| formula | symmetry | system | functional | remark | result |
|---|---|---|---|---|---|
| amorphous oxide with a metal composition of In:Ga:Zn = 2:1:1 | - | In atom (bonded to 5 O; 3.03 Å from the defect) at interstitial H (charge -1; as H on metal; nearest metals Zn at 1.7 Å, In at 1.9 Å, In at 2.6 Å, Zn at 2.7 Å and In at 3.0 Å) | DFT-r2SCAN | not checked against measurements; a learned potential made the glass; usually not the lowest form at this charge; without the cell's charged background, about 0.2 eV higher per unit of positive charge; with the core hole its sign may differ | initial-state contribution to the In 1s binding energy shift from the average over In atoms in the defect-free film -0.14 eV; initial-state contribution to the In 1s binding energy shift, referenced to the same atom with no defect present -0.16 eV |
| As + Rb system (two neutral atoms in free space) | - | lowest electronic state found, head-on collision, by centre-of-mass energy | scalar-relativistic ωB97M-V | not checked against measurements | internuclear separation at closest approach for E = 1 eV 2.257 angstrom; internuclear separation at closest approach for E = 3 eV 2.009 angstrom; internuclear separation at closest approach for E = 10 eV 1.699 angstrom; internuclear separation at closest approach for E = 30 eV 1.417 angstrom; internuclear separation at closest approach for E = 100 eV 1.111 angstrom; internuclear separation at closest approach for E = 300 eV 0.844 angstrom |
| low-density non-crystalline InGaZnO4 (mass density 5.53 g/cm³) | - | Ga atom (neighbours O at 1.80, 1.82 and 1.84 Å; H at 1.63 Å; nearest metal Zn at 2.93 Å; 1.58 Å from the defect) at an O vacancy holding one H (charge -1; as H on metal; the missing O was bonded to 1 In and 2 Ga; nearest metals Ga at 1.6 Å, In at 2.1 Å, Ga at 2.5 Å, Zn at 3.4 Å and In at 3.5 Å) | DFT-r2SCAN | such values missed their lab check; a learned potential made the glass; metals trap two of the electrons, and in HSE06 such forms are almost never as stable as charge +1; includes a lasting rearrangement of the glass | C_Q (e²qQ/h) of ⁷¹Ga -15.6 MHz; quadrupolar asymmetry parameter η_Q 0.84 |
| (In, Nb)-codoped t-ZrO2 (P42/nmc) with dopants on 3.12% and 3.12% of cation sites, respectively | - | stress-free, one quasi-random Zr30InNbO64 cell | r2SCAN+rVV10 | - | volume per cation 33.64 Å³ |
| GaN(0001)–Al2O3 interface structure | - | Ga atom (bonded to 1 H at 1.54 Å and 3 N at 1.96 to 1.97 Å; 0.9 Å into the GaN from the interface at the Ga face (0001) of GaN) in a stack | HSE06 ΔSCF | atoms' shifts narrowly missed their lab check; one small model of the interface; the glass has partly ordered | ΔBE(Ga 2p) vs. the GaN interior mean -0.31 eV |
| 3-layer stack of BN in Ab Ca Ab stacking | - | sites lettered from the bottom, anions in capitals | optB86b-vdW | not checked against measurements | E_VBM − E_vac (top side) -5.911 eV; CBM energy referenced to the top-surface vacuum level -1.501 eV |
| amorphous Ga-Zn oxide (Ga:Zn = 1:1) | - | Zn atom (neighbours O at 1.92, 1.98, 1.99 and 2.05 Å; H at 1.79 Å; nearest metal Ga at 2.96 Å; 1.79 Å from the defect) at interstitial H (charge 0; as H on metal; nearest metals Zn at 1.8 Å, Zn at 1.9 Å, Zn at 2.2 Å, Zn at 2.6 Å and Zn at 2.8 Å) | DFT-r2SCAN | a learned potential made the glass; the structure isn't a minimum in HSE06; the isotropic part lacks core polarization; this form is never the stable one in HSE06 | a_iso(⁶⁷Zn) -41.1 MHz; ⁶⁷Zn hyperfine coupling A_xx (smallest-magnitude principal value) -23.6 MHz; intermediate-magnitude principal value of the ⁶⁷Zn hyperfine tensor -41.5 MHz; largest-magnitude principal component of the zinc-67 hyperfine interaction -58.3 MHz |
| conversion of adsorbed Al(CH3)3 and adsorbed TiI4 into adsorbed Al(CH3)3I and adsorbed TiI3 on Al-terminated Al3Ti(110) | - | - | harmonic transition-state theory on optB88-vdW//rev-vdW-DF2 | the same calculation in rev-vdW-DF2 missed its lab check on barriers; close to its periodic image, so may depend on the cell's size; the path may rise further; a much lower path may exist; only an estimate, as no saddle converged | 200 °C forward rate constant per site at unit coverages, log10(k/s⁻¹) -5.1; 300 °C forward rate constant per site at unit coverages, log10(k/s⁻¹) -2.0; 400 °C forward rate constant per site at unit coverages, log10(k/s⁻¹) 0.2; log10 of the reverse rate constant in s⁻¹ at 300 °C, per site at unit coverages -2.3 |
| bare tungsten(110) | - | reaction AlEt3 → C6H14Al* + H* (by C-H scission; AlEt3 = triethylaluminium) at a full inhibitor layer of (dimethylamino)trimethylsilane (bound by SiMe3(NMe2) → SiC5H14N* + ½ H2; 2.0 per nm²), 1.48 nm² cell, gas at 10 Pa | transition-state theory on r2SCAN+rVV10 | not checked against measurements; assumes that the H is carried off; from a constrained structure, not a true saddle; the top may be a constrained point on the way into the layer; with estimated vibrations | log10 of the site-normalised net rate (s⁻¹) at 150 °C, parallel reactions not considered -4.6; log10 of the site-normalised net rate (s⁻¹) at 250 °C, parallel reactions not considered -4.0; log10 of the site-normalised net rate (s⁻¹) at 350 °C, parallel reactions not considered -3.6 |
| amorphous Al2O3 bearing 7.2 OH groups per square nanometer | - | C atom (in a molecule with no bond to the surface; bonded to H and 2 C; one of 2 alike) of intact adsorbed pyrrole, coverage 0.90 per nm² | HSE06 ΔSCF on r2SCAN+rVV10 geometries | not checked against measurements; one small patch, and a learned potential made the glass; the surface is metastable, as it has a lower form; a bond of the surface opens | core-level C 1s binding-energy shift (relative to C bonded to H and 2 C in gaseous pyrrole) -0.77 eV |
| the gas-phase ligand exchange SiH2Cl2 + AlI3 → SiH2ClI + AlClI2 | - | - | ωB97X-D3(BJ) | - | length of the reacting Si–Cl bond in the first reactant 2.04 angstrom; Mayer bond order in reactant 1 of the Si–Cl bond involved in the reaction 1.18; first reactant's Hirshfeld charge on silicon 0.35 e; Al–I bond length (reacting bond, second reactant) 2.43 angstrom; MBO(Al–I) for the reacting bond in the second reactant 1.29; net atomic charge of Al in the second reactant from Hirshfeld analysis 0.35 e |
| Si nitride Si-N scission by H3PO4 (Si(NHSiH3)2(OH)-NHSiH3 cluster, aqueous phase) | - | 3 further explicit waters, etchant at 1 mol/L, associative path | LC-ωPBE-D3(BJ)/SMD//B3LYP-D4 | this method missed its lab check; the change with temperature is unreliable; the vibrations don't confirm a saddle; ωB97M-V's Si-N barriers are far below those from measured etch rates | log10 of the pseudo-first-order Eyring rate constant per bond in s⁻¹ at 80 °C and 1 mol/L etchant 4.8; log10 of the pseudo-first-order Eyring rate constant per bond in s⁻¹ at 160 °C and 1 mol/L etchant 4.2 |
| 4H-silicon carbide | - | Ag-for-Si substitution (AgSi), 4H polytype, hexagonal (h) Si site, neutral, 3 unpaired electrons, 1e20 defects/cm³, averaged over directions | HSE06 (partly with r2SCAN force constants) + T-matrix and Boltzmann transport | the same calculation in r2SCAN missed its lab check; leaves out scattering by the defect's spin or reorientation; from a small supercell, whose images affect the defect strongly | relative decrease in lattice thermal conductivity κ_L at 300 K 65 %; additional thermal resistivity at 300 K 4.0 m K/kW |
| L12 Pt3Sn | Pm-3m | r2SCAN structure | LAK | the lattice has imaginary phonons at 295 K in one or more functionals | areal ballistic conductance for transport normal to the (001) plane 0.210 ×10¹⁵ S/m²; areal ballistic conductance for transport normal to the (110) plane 0.237 ×10¹⁵ S/m²; areal ballistic conductance for transport normal to the (111) plane 0.240 ×10¹⁵ S/m² |
| gaseous CF2Cl⁻ | - | singlet, anion of: chlorodifluoromethyl radical | ωB97X-D3(BJ) | - | ω_1 (harmonic, 6 modes in ascending order) 150 1/cm; ω_2 (harmonic, 6 modes in ascending order) 269 1/cm; ω_3 (harmonic, 6 modes in ascending order) 484 1/cm; ω_4 (harmonic, 6 modes in ascending order) 594 1/cm; ω_5 (harmonic, 6 modes in ascending order) 896 1/cm; ω_6 (harmonic, 6 modes in ascending order) 1029 1/cm |
| amorphous oxide with a metal composition of In:Ga:Zn = 1:3:6 | - | Zn atom (neighbours O at 1.90, 1.93, 1.99 and 2.17 Å; nearest metal Zn at 3.04 Å; 4.34 Å from the defect) at an O vacancy (charge +1; the missing O was bonded to 2 Ga and 1 Zn; nearest metals Ga at 1.8 Å, Zn at 2.2 Å, Ga at 2.3 Å, Zn at 3.1 Å and Ga at 3.1 Å) | DFT-r2SCAN | not checked against measurements; a learned potential made the glass; it may ionize in a larger cell; the isotropic part lacks core polarization; this form is never the stable one in HSE06 | a_iso(⁶⁷Zn) 15.6 MHz; ⁶⁷Zn hyperfine coupling A_xx (smallest-magnitude principal value) 14.7 MHz; intermediate-magnitude principal value of the ⁶⁷Zn hyperfine tensor 15.3 MHz; largest-magnitude principal component of the zinc-67 hyperfine interaction 16.7 MHz |
| HMe-amd adsorbed on Si-terminated IrSi(011) (axes b < a < c) | - | HMe-amd: N,N'-dimethylacetamidine | optB88-vdW//rev-vdW-DF2 | the same calculation in rev-vdW-DF2 missed its lab check | surface binding energy of the adsorbate, E_b (negative if bound) -2.23 eV; formation energy (gas-phase references: CH4, NH3, H2) 2.26 eV |
| p-OSG (SiCOH) with 2 CH3 per 3 Si (cell composition Si27C18O45H54) | - | reaction Si-O + HBr → Si-Br + H-O of one molecule with one Si-O bond, at one 1.62 Å bond picked as typical, with the attacked Si bonded to 4 O, and the leaving O to 2 Si at an angle of 141° to the bond | PBE0-D3(BJ) on r2SCAN+rVV10 geometries | the same calculation in r2SCAN+rVV10 missed its lab check on reaction energies; the glass is a bond-switching model | ΔE_rxn (vs. free molecule + empty glass, negative = favourable) 0.06 eV |
| gas-phase dissociative ionization e⁻ + HfCl(OMe) → Hf(OMe)⁺ + Cl + 2 e⁻ | - | - | r2SCAN-D4//ωB97X-D3(BJ) | not checked against measurements; the spin-orbit correction may lower a closed shell slightly too much | thermochemical onset at 0 K 11.37 eV |
| H-terminated Si(100)-(2×1) (one H per dimer atom) | - | band of the scissor of CH2 bonded to two C (mixed with the antisymmetric deformation of CH3 bonded to C; one mode per cell) at the reacting site after the step Si-H* + Si(nPr)Cl3 → Si-Si(nPr)Cl2* + HCl, 1.2 nm² cell | DFT-PBEsol | the product may have lower forms | harmonic wavenumber 1404 1/cm |
| Cu (copper) | Fm-3m, no. 225 | single vacancy (VCu) | DFT-r2SCAN | not checked against measurements | migration volume 1.8 Å³; harmonic transition state theory (hTST) attempt frequency 6.3 THz; magnitude of the unstable-mode frequency at the saddle point 2.9 THz |
| YAG (YAG) | Ia-3d, no. 230 | As-for-Al substitution (AsAl), on the 16a site with 6 O neighbours at a mean 1.92 Å | r2SCAN with HSE06 band edges | the host's gap may be too narrow | charge-state transition level (0/2+) referenced to the VBM 3.54 eV; charge-state transition level (0/2+) under the CBM 2.71 eV |
| wurtzite CoO(0001) with 5.7 bridging OH per nm² (a model of cobalt's native oxide) | - | reaction C6H6N* + H2O → aniline + OH* at a full inhibitor layer of aniline (bound by aniline + OH* → C6H6N* + H2O; 3.6 per nm²), 1.40 nm² cell | r2SCAN+rVV10 | - | O-Co distance of the bond formed in the reaction, in the product geometry 2.03 angstrom |
| Al7BN8 | Cm | Zr on Al's site, an ordered alloy, on the 4b site with 4 N neighbours at a mean 1.90 Å | DD-RSH-CAM | a further charge may be stable; this method missed its lab check | maximum stable charge state, q_max 1 e |
| Ti-doped tetragonal HfO2 (P42/nmc) with 6.25% of the cation sites substituted | - | clamped to the polar phase's (111) plane at +1% biaxial strain, in its own lowest orientation, one quasi-random Hf30Ti2O64 cell | r2SCAN+rVV10 | the tetragonal cell is distorted, and is tetragonal only on average | Ti effective coordination number 4.9; d_mean(Ti), bond length 1.927 angstrom; Hf effective coordination number 6.4; d_mean(Hf), bond length 2.121 angstrom; O effective coordination number 3.2; d_mean(O), bond length 2.107 angstrom |
| CHCHCCHO* + O* → CHCHCCO* + OH* on Ru(10-15) | - | - | RPBE//rev-vdW-DF2 | not checked against measurements | ΔE_rxn (species adsorbed separately) 0.24 eV |
| SiHCl3/NiAl(110), clean surface | - | coverage 1.08 per nm², reacted: split into SiHCl2 (on Ni) and Cl (on Al and Ni), 1 Si-Cl bond opened | vdW-DF2 | the same calculation in r2SCAN+rVV10 missed its lab check; other products may be lower | adsorption energy with surface reaction, referenced to the gas-phase molecule (exothermic negative) -0.66 eV |
| amorphous SiO2 slab bearing 4.1 OH per square nanometer of surface | - | band of the bend of CH bonded to two C and Hf (the 5th highest in wavenumber of 6 such; 2 modes per cell) at the reacting site after the step O-H* + O-Hf(C5H5)(NMe2)2* → (O)2Hf(C5H5)(NMe2)* + HNMe2 (earlier: HfCp(NMe2)3 binds at O-H and loses NMe2 as HNMe2), 1.5 nm² cell | DFT-PBEsol | not checked against measurements; one small patch, and a learned potential made the glass; the product may have lower forms | IR intensity per cell with the field normal to the surface 0.8 km/mol |
| gaseous HfCl(NH2)3 | - | name: triamidochlorohafnium | ωB97M-V//ωB97X-D3(BJ) | the ion is at best metastable | contribution of hafnium 5d atomic orbitals to the molecular orbital holding the excess electron in the relaxed anion 45 %; contribution of hafnium 6s atomic orbitals to the molecular orbital holding the excess electron in the relaxed anion 32 %; contribution of nitrogen 2p atomic orbitals to the molecular orbital holding the excess electron in the relaxed anion 6 %; residual weight of the relaxed anion's extra-electron orbital after projecting out the occupied free-atom shells 13 %; excess-electron orbital RMS radius (optimised anion) 2.1 angstrom |
| amorphous In-Ga-Zn oxide (In:Ga:Zn = 1:1:4) | - | In atom (with a share of the trapped electrons; neighbours O at 2.12, 2.16, 2.29 and 2.36 Å; nearest metal Zn at 2.80 Å; 4.91 Å from the defect) at an O vacancy holding one H (charge -1; as H on metal; the missing O was bonded to 4 Zn; nearest metals Zn at 1.9 Å, Zn at 2.1 Å, Zn at 2.1 Å, Zn at 2.8 Å and Zn at 3.0 Å) | HSE06 on r2SCAN geometries | such values missed their lab check, which had only other elements; a learned potential made the glass; it may ionize in a larger cell; metals trap two of the electrons, and in HSE06 such forms are almost never as stable as charge +1 | ¹¹⁵In NQCC (C_Q) -280 MHz; quadrupolar asymmetry parameter η_Q 0.18 |
| the reaction Ta(NH2)F5* → TaF5* + NH2* on N-terminated ε-TaN(10-11) | - | - | RPBE//rev-vdW-DF2 | a bond is so stretched that an adsorbate may be little more than its pieces; the barrier may be far too high, as the path may not begin at the reactant's lowest pose | E_a from the adsorbed reactant 0.57 eV |
| gaseous CuCp(NH3) | - | name: ammine(cyclopentadienyl)copper | binary-encounter-Bethe (BEB) theory on Hartree-Fock orbitals with an ωB97M-V threshold | not checked against measurements; Hartree-Fock's electronic state may differ from DFT's | electron-impact TICS at 50 eV 16.4 Å²; electron-impact TICS at 70 eV 17.6 Å²; electron-impact TICS at 100 eV 17.5 Å²; electron-impact TICS at 200 eV 14.7 Å²; electron-impact TICS at 500 eV 9.17 Å²; electron-impact TICS at 1000 eV 5.75 Å² |